Formula  Case  Theory  Remark  Result
Al₂O₃-on-In₀.₅Ga₀.₅As heterostructure with (110) substrate orientation  In atom (bonded to 4 As at 2.65 to 2.68 Å; 2.6 Å into the In0.5Ga0.5As from the interface) in a stack  HSE06 ΔSCF  atoms' shifts narrowly missed their lab check; one small model of the interface; the alloy is an ordered stand-in  In 3d chemical shift from the average binding energy in the bulk-like region of the In₀.₅Ga₀.₅As 0.03 eV
*BH₃ → *BH₂ + *H on Mo(110) predosed with fluorine to 7.1 atoms nm⁻²  supercell area of 1.12 nm²  harmonic transition-state theory on rev-vdW-DF2  this method missed its lab check on clean surfaces' barriers; the layer rearranges into a higher form than its reference, and a lower one may exist  base-10 logarithm of the forward reaction rate constant in s⁻¹ at 200 °C 10.9; base-10 logarithm of the forward reaction rate constant in s⁻¹ at 300 °C 11.4; base-10 logarithm of the forward reaction rate constant in s⁻¹ at 400 °C 11.7; log10 of the backward rate constant in site⁻¹ s⁻¹ at 300 °C and unit coverages 9.6
Na on Ti's site in amorphous Ti42Si8N50  mean over sites  r²SCAN  a learned potential made the glass  Bader charge on the Na atom 0.83 e; Bader volume of Na 7.2 Å3; local magnetic moment of Na 0.0 Bohr magnetons; nearest-neighbor distance of Na 2.22 Å
amorphous InGaZnO4 of low density (4.75 g/cm³)  O atom (bonded to 3 In and 1 Ga; 3.19 Å from the defect) at interstitial H (charge -1; as a hydroxyl; nearest metals In at 2.5 Å, Zn at 2.6 Å, In at 2.8 Å, Zn at 2.8 Å and Zn at 2.8 Å)  LAK on r2SCAN geometries  such values missed their lab check; a learned potential made the glass; metals trap two of the electrons, and in HSE06 such forms are almost never as stable as charge +1; includes a lasting rearrangement of the glass  ¹⁷O QCC (C_Q) -2.81 MHz
gas-phase ion-pair formation e⁻ + ZnCl(OiPr) → ZnCl⁻ + OiPr⁺ (rearranged) + e⁻  -  CCSD(T)//ωB97X-D3(BJ)  not checked against measurements  0 K thermochemical threshold energy 7.39 eV
clean Ru(0001) surface  (benzene)(1,3-cyclohexadiene)ruthenium adsorbed on a full inhibitor layer of bis(dimethylamino)dimethylsilane (bound by SiMe2(NMe2)2 → SiC6H17N2* + ½ H2; 1.9 per nm²), less one molecule per cell,, surface cell area 1.57 nm²  transition-state theory on optB88-vdW//r2SCAN+rVV10  not checked against measurements; with estimated vibrations  molecular desorption activation energy from the local Arrhenius slope at 250 °C 1.84 eV; common logarithm of k_des in s⁻¹ for the molecularly adsorbed species leaving intact at 150 °C -3.8; common logarithm of k_des in s⁻¹ for the molecularly adsorbed species leaving intact at 250 °C 0.5; common logarithm of k_des in s⁻¹ for the molecularly adsorbed species leaving intact at 350 °C 3.3
Al(CH3)2Cp adsorbed on Al-terminated γ-TiAl(110)  -  detailed balance with unit sticking on r2SCAN+rVV10//rev-vdW-DF2  the same calculation in rev-vdW-DF2 missed its lab check on binding energies; some starts fell apart, so it may be short-lived; the slab's lower magnetic state isn't used  log10 k_des (s⁻¹) at 200 °C 5.9; log10 k_des (s⁻¹) at 300 °C 8.2; log10 k_des (s⁻¹) at 400 °C 9.7
S at the Ir(111)‖3C-SiC(111) coincidence interface, SiC being Si-terminated  one impurity atom per 0.77 nm², near-coincidence match of 4:3 surface cells, in-plane rotation 30°, misfit accommodated by straining SiC 1.9% and 1.9%  PBEsol  the same calculation in r2SCAN missed its lab check; an idealized interface, with no sites tried inside the SiC; the conductor would break within itself first; includes a transfer of charge that parted faces wouldn't have  Rice-Wang ΔW_sep per solute, solute retained on the cleaved SiC surface (< 0 embrittling) -4.00 eV